First-principles data

[r2SCAN+rVV10] silanol-terminated SiO2(101) in the α-cristobalite structure, αOH = 4.9 OH/nm² (single silanols only), reaction O-Mn(C5H5)* + NH3 → O-Mn(NH2)* + CpH (co-reactant's ligand exchange; following O-H* + MnCp2 → O-Mn(C5H5)* + CpH; the grafted Mn is bonded to one O and one OH of the surface), 1.63 nm² slab cell (remark: this method missed its lab check on barriers; the reference surface isn't in its lowest form): energy barrier measured from the adsorbed state = 1.31 eV, ΔE‡ measured from the infinitely separated reactants = 0.31 eV, backward barrier from the adsorbed products = 0.50 eV, overall reaction barrier, maximum energy rise from any state to a subsequent state, including product desorption = 1.50 eV
[r2SCAN+rVV10] H-terminated Ge(111) (one H per surface Ge atom), etch step (*Ge)SiHF2 → *GeF + SiHF(g) (SiHF leaving), periodic slab with a lateral area of 1.25 nm² (remark: this method missed its lab check on barriers; the products lie above the transition state; the saddle covers only part of the step; the saddle may be that of another motion): reaction barrier = 2.92 eV, effective barrier (largest energy rise from an earlier to a later state along the pathway, including desorption) = 3.69 eV
[RPBE//r2SCAN+rVV10] amorphous Si3N4 surface terminated with 4.3 NH2 and 4.3 NH per nm², etch step (*N)3Si(NH2) + HCl(g) → (*N)3SiCl + NH3(g) (HCl replacing NH2), at the Si atom initially coordinated to four N atoms at 1.72, 1.75, 1.77 and 1.77 Å, breaking the 1.72 Å bond, 1.16 nm² supercell (remark: r2SCAN+rVV10 missed its lab check on barriers; a higher saddle may lie on the way; its edge-sharing tetrahedra may be unusually reactive; one patch of a glass that a learned potential made; one site of one small amorphous model; the saddle covers only a later part of the step; the surface is metastable, as it has a lower form): activation energy Ea with respect to the adsorbed reactant state = 1.73 eV, transition-state energy minus the sum of the isolated reactant energies = 1.02 eV
[HSE06-D3(BJ)//r2SCAN+rVV10] Si0.5Ge0.5(100)-(2×1), with one Cl on each dimer atom, etch step H(g) → H (on its neighbour Si), with the surface's Si-Si parted (the first reaction of H• near the Si-Si back bond of (*Ge)(*GeCl)(*Si)SiCl), 1.22 nm² cell (remark: this method missed its lab check on barriers; a lower path may exist; another bond may react more easily; one random arrangement of the alloy; semilocal DFT tends to lower or remove radicals' barriers; the saddle may be that of another motion): energy barrier from the adsorbed state = 0.06 eV, relative energy of the transition state, with the separated reactants as zero = 0.03 eV, backward reaction barrier = 0.98 eV, overall barrier (largest rise from any state to a later one) = 0.06 eV
[RPBE//r2SCAN+rVV10] (2×1)-reconstructed Si(100) surface with each dimer atom capped by a single H, etch step Br2(g) → Br (on a further Si and a further Si) + Br (on a further Si), with the surface's Si-Si parted (the first reaction of Br2 near the Si-Si back bond of (*Si)2SiBr2; once the site has reacted with 1 HBr), periodic slab with a lateral area of 1.18 nm² (remark: r2SCAN+rVV10 missed its lab check on barriers; a lower path may exist; another bond may react more easily): activation energy Ea with respect to the adsorbed reactant state = 0.68 eV, transition-state energy minus the sum of the isolated reactant energies = 0.80 eV, ΔE‡_rev = 0.20 eV, overall energy barrier (largest rise from any state to a later one) = 0.80 eV
[RPBE//r2SCAN+rVV10] bare (110)-oriented rutile SnO2 surface, etch step *OH + *OH → *O + H2O(g) (H2O forming from OH and a neighbouring OH; once the site has reacted with 2 HBr), periodic slab with a lateral area of 1.29 nm² (remark: not checked against measurements; sensitive to the slab's thickness; the initial surface may have a lower form): reaction barrier = 2.07 eV, backward barrier from the surface-bound products = 0.70 eV
[rev-vdW-DF2//r2SCAN+rVV10] hydroxylated anatase TiO2(001), with 4.7 terminal OH per nm², reaction OH* + EtOH → OEt* + H2O (surface group's replacement), 1.28 nm² cell (remark: not checked against measurements): energy barrier measured from the adsorbed state = 0.53 eV, ΔE‡ measured from the infinitely separated reactants = -0.28 eV, backward barrier from the adsorbed products = 0.15 eV, overall reaction barrier, maximum energy rise from any state to a subsequent state, including product desorption = 0.58 eV
[RPBE//r2SCAN+rVV10] bare InN(10-10), reaction Ga(CH3)3(g) → Ga(CH3)2* + CH3* (dissociative adsorption; Ga(CH3)2 goes to the N atom and CH3 to the In atom) at two top atoms that face each other across a trough (bare In and bare N), 1.61 nm² slab cell (remark: r2SCAN+rVV10 missed its lab check on barriers): energy barrier measured from the adsorbed state = 0.02 eV, ΔE‡ measured from the infinitely separated reactants = -0.38 eV, backward reaction barrier = 0.43 eV
[ωB97M-V//r2SCAN+rVV10] α-AlF3(01-12) at its fivefold site, ligand transfer F* + SiHCl(CH3)2 → H* + SiFCl(CH3)2, which hands H to a top Al atom (originally bonded to 5 F), 1.92 nm² cell (remark: r2SCAN+rVV10 missed its lab check on barriers; a lower path may exist): energy barrier from the adsorbed state = 1.97 eV, relative energy of the transition state, with the separated reactants as zero = 0.94 eV, backward barrier from the adsorbed product state = 0.12 eV